Crystal, Space group, Case, Functional, Remark, (0/-) acceptor level above the valence band [eV], (0/-) acceptor level below the conduction band [eV]
monoclinic Ag1 Ge1 O5 Sb1, C2/c, Al atom occupying a Ge lattice site, r2SCAN with HSE06 band edges, further charges may be stable, 1.12, 0.99